Calculated properties

| crystal | symmetry | system | functional | remark | isotropic ⁹¹Zr HFCC [MHz] |
|---|---|---|---|---|---|
| HfZrO4 | Pc | Al on Hf's site next to Al on Zr's site, polar orthorhombic phase, Hf and Zr in alternate (001) planes, charge -1, spin 1/2, about C1 symmetry, nucleus: Zr with 7 O at 2.01 to 2.40 Å, 2.4 Å from the atom with the most spin | DD-PBE0 on HSE06 geometries | this charge is never the stable one; the isotropic part is numerically unsure by about 3 MHz; the isotropic part lacks core polarization | 5.81 |
| monoclinic ZrO2 | P21/c | C on O's site next to Sr on Zr's site, charge -1, spin 1/2, on the O site with 3 Zr at a mean 2.09 Å, about C1 symmetry, nucleus: Zr with 6 O at 2.04 to 2.32 Å and 1 C at 2.27 Å, 2.27 Å from the atom with the most spin | HSE | the isotropic part is numerically unsure by about 3 MHz; the isotropic part lacks core polarization | 13.4 |